DFT results

Q: What does optB88-vdW//r²SCAN+rVV10 give for tricarbonyl(trimethylenemethane)ruthenium adsorbed on a full inhibitor layer of CF3COOH (bound by CF3COOH → C2O2F3* + ½ H2; 6.1 per nm²), less one molecule per cell, on clean Cu(111) (1.48 nm² periodic slab model) (remark: not checked against measurements)?
A: The adsorption energy of the intact molecule, negative when bound is -0.85 eV.

Q: What does optB88-vdW//r²SCAN+rVV10 give for pinacolborane adsorbed on methylated amorphous SiO2 (a model of SiOCH), with 2.8 Si-CH3 and 1.4 OH per nm² (1.45 nm² cell) (remark: not checked against measurements; one patch of a glass that a learned potential made; the slab may have a lower form)?
A: The adsorption energy of the intact molecule, negative when bound is -0.96 eV.

Q: What does optB88-vdW//r²SCAN+rVV10 give for tricarbonyl(1,3-cyclohexadiene)ruthenium adsorbed on a full inhibitor layer of acetylacetone (enol) (bound by Hacac + NH2* → C5H7O2* + NH3; 3.4 per nm²), less one molecule per cell, on amorphous Si3N4 with surface densities of 4.3 NH2 and 4.3 NH per nm² (1.16 nm² periodic slab model) (remark: not checked against measurements; one patch of a glass that a learned potential made; the slab has a lower form)?
A: The adsorption energy of the intact molecule, negative when bound is -0.99 eV.

Task: estimate the HSE06-D3(BJ)//r²SCAN+rVV10 result for trimethylaluminium adsorbed on a-HfO2 slab with 6.7 surface OH per nm² (1.19 nm² periodic slab model) (remark: not checked against measurements; one patch of a glass that a learned potential made).
Answer: adsorption energy of the intact molecule, negative when bound -1.84 eV

Task: estimate the rev-vdW-DF2//r²SCAN+rVV10 result for HfI4 adsorbed on a full inhibitor layer of aniline (bound by aniline → C6H6N* + ½ H2; 2.0 per nm²), less one molecule per cell, on clean W(110) (1.48 nm² periodic slab model) (remark: not checked against measurements).
Answer: adsorption energy of the intact molecule, negative when bound -4.14 eV

Task: estimate the optB88-vdW//r²SCAN+rVV10 result for MoCl5 adsorbed on a full inhibitor layer of (dimethylamino)trimethylsilane (bound by SiMe3(NMe2) + H* → SiC3H9* + C2H7N; 2.8 per nm²) on Cu2O(100) with 5.6 bridging OH per nm² (a model of copper's native oxide) (1.43 nm² cell) (remark: not checked against measurements; its electronic state is in doubt; the adsorbed precursor is ionized, so this holds only at about one per cell).
Answer: adsorption energy of the intact molecule, negative when bound -0.99 eV

Q: What does rev-vdW-DF2//r²SCAN+rVV10 give for RuO4 adsorbed on a full inhibitor layer of butylphosphonic acid (bound by BuPO3H2 → PC4H10O3* + ½ H2; 5.6 per nm²), less one molecule per cell, on bare TiN(100) surface (1.78 nm² periodic slab model) (remark: not checked against measurements; its electronic state is in doubt; the adsorbed precursor is ionized, so this holds only at about one per cell)?
A: The adsorption energy of the intact molecule, negative when bound is -1.06 eV.

Q: What does r²SCAN+rVV10 give for WF6 adsorbed on a full inhibitor layer of aniline (bound by aniline + OH* → C6H6N* + H2O; 4.5 per nm²), less one molecule per cell, on amorphous Al2O3 with 7.2 OH per nm² (1.11 nm² cell) (remark: not checked against measurements; one patch of a glass that a learned potential made; the slab has a lower form)?
A: The adsorption energy of the intact molecule, negative when bound is -0.91 eV.

Task: estimate the rev-vdW-DF2//r²SCAN+rVV10 result for imidazole adsorbed on clean Mo(110) (1.12 nm² periodic slab model) (remark: this method missed its lab check on desorption).
Answer: adsorption energy of the intact molecule, negative when bound -2.28 eV

Task: estimate the r²SCAN+rVV10 result for tris(dimethylamino)silane adsorbed on a full inhibitor layer of aniline (bound by aniline → C6H6N* + ½ H2; 1.9 per nm²), less one molecule per cell, on clean Ru(0001) (1.57 nm² periodic slab model) (remark: not checked against measurements).
Answer: adsorption energy of the intact molecule, negative when bound -1.41 eV

Task: estimate the r²SCAN+rVV10 result for butanal adsorbed on hydroxylated monoclinic ZrO2(-111) with 4.5 bridging OH nm⁻² (1.33 nm² periodic slab model) (remark: not checked against measurements; includes a rearrangement of the surface).
Answer: adsorption energy of the intact molecule, negative when bound -1.24 eV